When Si on Ga's site with added H near the interface of Al2O3 on Al0.25Ga0.75N(0001) (3.4 Å into the Al0.25Ga0.75N from interface 1, the Ga face, (0001), of Al0.25Ga0.75N against Al2O3) is calculated with r2SCAN (remark: one site in one model; the passivant doesn't stay bonded at the defect; the same calculation in HSE06 missed its lab check), the ε(+2/0) − E_VBM, Al0.25Ga0.75N is 2.03 eV.

When the nitrogen vacancy with an added oxygen atom near the interface of Si3N4 deposited on the polar faces of Al0.25Ga0.75N (in Al0.25Ga0.75N, 1.4 Å from the metal-polar Al0.25Ga0.75N(0001)/Si3N4 interface (no. 1)) is calculated with TASK (remark: one site in one model; one charge is only metastable; the same calculation in HSE06 missed its lab check), the ε(+1/-1) − E_VBM, Al0.25Ga0.75N is 3.72 eV.

When an Al vacancy near the interface of SiO2 deposited on the polar faces of Al0.25Ga0.75N (site 3.1 Å inside Al0.25Ga0.75N from interface 1, where the metal face (0001) of Al0.25Ga0.75N meets SiO2, with 4 N nearest neighbours) is calculated with HSE06 (remark: one site in one model; includes a wider rearrangement of the stack; not converged with the cell's size; this method missed its lab check), the ε(-2/-3) − E_VBM, Al0.25Ga0.75N is 2.14 eV, the (-2/-3) charge transition level below the CBM of Al0.25Ga0.75N is 1.58 eV, the thermodynamic charge-state transition energy (-2/-3) measured from the valence band top of amorphous SiO2 is 3.08 eV and the (-2/-3) charge transition level below the CBM of amorphous SiO2 is 4.39 eV.